Simulation summary

Task: estimate the DFT-LDA result for HfVMn<sub>4</sub> in F-43m.
Answer: density of states within about 0.4 eV of the Fermi level 1.598 states/eV per atom, spin polarisation near the Fermi level 10.59 % and largest spin moment on one atom 0.630 μB

Task: estimate the HSE06 hybrid DFT result for La<sub>3</sub>ZnN in R-3c.
Answer: density of states within about 0.4 eV of the Fermi level 0.415 states/eV per atom

Q: What does HSE06 hybrid DFT give for C substituting for N (site 3 of 6) in ZrTiN2 in P4mm (1 in 24)?
A: The density of states within about 0.4 eV of the Fermi level is 0.317 states/eV per atom.

Q: What does mBEEF give for a lead atom occupying a zirconium lattice site in ZrNb<sub>2</sub>CN<sub>2</sub> in P-3m1 (1-in-4 replacement)?
A: The density of states within about 0.4 eV of the Fermi level is 0.339 states/eV per atom.

Q: What does HSE06 hybrid DFT give for a zinc atom occupying an aluminum lattice site (12-fold site) in Y<sub>2</sub>PdCuAl<sub>4</sub> in Amm2 (1-in-16 replacement)?
A: The density of states within about 0.4 eV of the Fermi level is 0.277 states/eV per atom.

Q: What does TM give for Ag substituting for Ir (next to 4 Ir and 8 Ta) in Ta3WIr4 in Pmmm (1 in 16)?
A: The density of states within about 0.4 eV of the Fermi level is 0.614 states/eV per atom.

Task: estimate the r2SCAN meta-GGA result for a neutral Ni-on-Co antisite in CoNiCuSi in F-43m (32-atom cell).
Answer: density of states within about 0.4 eV of the Fermi level 0.455 states/eV per atom, spin polarisation near the Fermi level -12.17 %, net spin moment of the cell 8.849 μB and largest spin moment on one atom 1.424 μB

Q: What does HSE12s give for ZrNb3C3 in R3m?
A: The density of states within about 0.4 eV of the Fermi level is 0.461 states/eV per atom.